Simulation summary

| Crystal | Space group | System | Theory | Remark | Result | expt. |
|---|---|---|---|---|---|---|
| MgSe4Zn3 | #215 | - | HISS | - | theoretical smallest valence-to-conduction band gap at the same k-point 3.089 eV; harmonic mean of the directional hole effective masses 0.351 m_0; G_Hill 27.03 GPa; E_VRH 70.94 GPa; stiffness matrix element C11 85.54 GPa; stiffness matrix element C12 51.64 GPa | - |
| S2Sn | #166 | -2.4% axial strain in the [1-100] direction | HSE06+D3 | - | theoretical VBM–CBM gap 2.0 eV | unstrained S2Sn (phase not stated): band gap = 2.18 eV (bulk) |
| C7H10O5 | #4 | - | PET-OMAD-S+D3(BJ) (machine-learned potential) | without LO-TO splitting | highest phonon wavenumber at q = 0 (without LO–TO splitting) 3068 cm⁻¹ | - |
| C6H5FN2 | P-1 | at 4 GPa | HSE06+D3 | - | atomic volume 9 Å³ per atom | - |
| Ti2FePt9 | P4/mmm | - | GGA-PBEsol | not the ground state | average DOS within approximately ±0.4 eV of the Fermi level 0.720 states/eV per atom; spin polarization P close to the Fermi level -32.81 %; G_Hill 116.2 GPa; E_VRH 304.0 GPa; stiffness matrix element C11 376.2 GPa; stiffness matrix element C12 205.2 GPa | - |
| BrHPbSe | #186 | - | N12 | - | theoretical smallest valence-to-conduction band gap at the same k-point 2.728 eV | - |
| Pd2RuSc4Zn | #166 | - | r²SCAN | - | cell length a 4.624 Å; lattice constant c 22.81 Å; calculated density 6.595 g cm⁻³; average nearest-neighbor distance ⟨dNN⟩ 2.779 Å | - |
| Mo4ScW | #12 | - | PET-MAD-S 1.6 (machine-learned potential) | - | atomic volume 16 Å³ per atom | - |